(001) RaPbCl2F2 surface (P4mm, tetragonal)
functional: DFT-r2SCAN
specific surface energy: 0.2 J/m2

(11-1) Sr5Ti2N6 surface (C2/c, monoclinic)
functional: DFT-r2SCAN
specific surface energy: 0.8 J/m2

TiV2O4 (Fd-3m), (110) surface
functional: r²SCAN+rVV10
remark: may be polar
specific surface energy: 2.1 J/m2

(210) Zr4TiSiSb2 surface (I4/mcm, tetragonal)
functional: DFT-PBEsol
specific surface energy: 1.8 J/m2

akimotoite (MgSiO3), (10-10)-oriented surface
functional: DFT-r2SCAN
specific surface energy: 1.4 J/m2

(10-2) Ra3La4O9 surface (Cc, monoclinic)
functional: DFT-r2SCAN
specific surface energy: 0.7 J/m2

(321) Sr4Al6O12S surface (I-43m, cubic)
functional: DFT-r2SCAN
remark: may be polar
specific surface energy: 1.3 J/m2

(210) Ca7Ge3N2 surface (I4/mmm, tetragonal)
functional: DFT-r2SCAN
specific surface energy: 0.6 J/m2